an O vacancy in amorphous Sn-Zn oxide (Sn:Zn = 1:2) by HISS (remark: a learned potential made the glass; not checked against measurements; some of its traps are shallow in r2SCAN, and may ionise in a larger cell) -> standard deviation over sites of the transition level (+2/0) 0.48 eV, standard deviation over sites of the transition level (+2/0, after any downhill hop at each charge) 0.47 eV, standard deviation over sites of the transition level (+2/0, with both charges kept at one site) 0.35 eV
a-Ga2O3 with interstitial O by r2SCAN meta-GGA (remark: a learned potential made the glass; not checked against measurements, and a related check on crystals missed) -> standard deviation over sites of the transition level (0/-2) 0.18 eV, standard deviation over sites of the transition level above valence band (0/-2) 0.20 eV
O vacancy holding one H in amorphous In-Hf oxide (In:Hf = 5:1) by HISS (remark: a learned potential made the glass; not checked against measurements; leaves out sites that trap nothing; some of its traps are shallow in r2SCAN, and may ionise in a larger cell) -> standard deviation over sites of the transition level (+1/-1) 0.25 eV, standard deviation over sites of the transition level (+1/-1, after any downhill hop at each charge) 0.36 eV
missing oxygen atom in amorphous In-Sn oxide with an In-to-Sn atomic ratio of 9:1 by HSE06 (relaxed in HSE06) (remark: a learned potential made the glass; not checked against measurements; the RPA puts such levels lower in energy; some of its traps are shallow in r2SCAN, and may ionise in a larger cell; leaves out sites that trap nothing; at some sites another trap is over 1 eV lower) -> standard deviation over sites of the transition level (+2/0) 0.49 eV, standard deviation over sites of the transition level (+2/0, after any downhill hop at each charge) 0.45 eV
V_O defect in amorphous In-Ga-Mg oxide, In/Ga/Mg = 1/1/1 by HSE06 hybrid DFT (remark: a learned potential made the glass; not checked against measurements; the RPA puts such levels lower in energy; at some sites another trap is over 1 eV lower) -> standard deviation over sites of the transition level (+2/0) 0.32 eV, standard deviation over sites of the transition level (+2/0, after any downhill hop at each charge) 0.26 eV, standard deviation over sites of the transition level (+2/0, with both charges kept at one site) 0.38 eV
O vacancy holding one H in amorphous In-W oxide (In:W = 14:1) by HSE06 hybrid DFT (remark: a learned potential made the glass; not checked against measurements; the RPA puts such levels lower in energy; single trapped electrons weren't searched, and may be lower in hybrids; some of its traps are shallow in r2SCAN, and may ionise in a larger cell; leaves out sites that trap nothing; at some sites another trap is over 1 eV lower) -> standard deviation over sites of the transition level (+1/-1) 0.31 eV, standard deviation over sites of the transition level (+1/-1, after any downhill hop at each charge) 0.23 eV